First-principles data

SrTaNO2 (Pmc2_1), (0 1 0) slab, slab thickness = 11.5 Å by DFT (PBEsol) -> surface energy 1.8 J/m2
ThPd2Si2 (I4/mmm), (1 0 0) slab, slab thickness = 6.3 Å by PET-OMat-S (machine-learned potential) -> surface energy 1.5 J/m2
TaNbN2 (P-6m2), (11-20) slab, slab thickness = 4.4 Å by SevenNet-0 (machine-learned potential) -> surface energy 2.1 J/m2
SrGa4 (I4/mmm), (1 0 0) slab, slab thickness = 8.8 Å by PBE+D3(BJ) (remark: doubtful: it includes the strain energy of another functional's geometry) -> surface energy 0.9 J/m2
C16 Zr2Ni (I4/mcm), (1 0 1) slab, slab thickness = 8.0 Å by DFT (PBEsol) -> surface energy 2.0 J/m2
Ge2SiC (Cm), (0 1 0) slab, slab thickness = 4.7 Å by DFT (r2SCAN) (remark: doubtful: it includes the strain energy of another functional's geometry) -> surface energy 0.9 J/m2
Li4PCl (R-3m), (11-20) slab, slab thickness = 10.5 Å by DFT (PBEsol) -> surface energy 0.4 J/m2
Ge3C (P3m1), (11-20) surface, 5.5 Å film by DFT (LDA) (remark: doubtful: it includes the strain energy of another functional's geometry) -> surface energy 0.6 J/m2
WVO4 (Cmmm), (010) surface, 6.9 Å film by PET-OMat-S (machine-learned potential) -> surface energy 0.8 J/m2
In (P6_3/mmc), (0001) slab, slab thickness = 19.0 Å by WC (remark: doubtful: it includes the strain energy of another functional's geometry) -> surface energy 0.4 J/m2; vs expt.: In (phase not stated): mean surface energy = 0.674 J/m² (high temperature, printed temperature unit doubtful)
TiMoSi4 (F222), (110) surface, 8.2 Å film by RPBE (remark: doubtful: it includes the strain energy of another functional's geometry) -> surface energy 2.1 J/m2
TiSi2 (Immm), (0 1 0) slab, slab thickness = 11.9 Å by RPBE (remark: doubtful: it includes the strain energy of another functional's geometry) -> surface energy 1.6 J/m2
Zn2SSe (R3m), (11-20) slab, slab thickness = 7.8 Å by PBE+D3(BJ) (remark: doubtful: it includes the strain energy of another functional's geometry) -> surface energy 0.6 J/m2
AgInSn (P3m1), (11-20) slab, slab thickness = 3.5 Å by DFT (LDA) (remark: doubtful: it includes the strain energy of another functional's geometry) -> surface energy 0.7 J/m2
CdZnSe2 (P3m1), (11-20) surface, 8.3 Å film by DFT (PBEsol) -> surface energy 0.3 J/m2
zinc blende CuCl (F-43m), (1 1 0) slab, slab thickness = 7.7 Å by PET-MAD-S 1.6 (machine-learned potential) -> surface energy 0.1 J/m2